Task: estimate the r2SCAN+rVV10 result for a Cl atom (bonded to La of the surface; accepting 3 H bonds from O) of reacted Cl2 (split into 2 × Cl (on La)) on hydroxylated h-La2O3(0001) with 10.0 OH nm⁻² (adsorbed at a surface density of 0.83 × 10¹⁴ per cm²) (remark: one of several forms of this termination; the surface is metastable, as it has a lower form; other products may be lower).
Answer: Cl(adsorbate)-La(surface) bond distance 3.02 Å, closest H···acceptor contact distance in hydrogen bonds received from O–H groups 2.15 Å and Δz above the uppermost heavy atom of the adsorbate-free surface 1.3 Å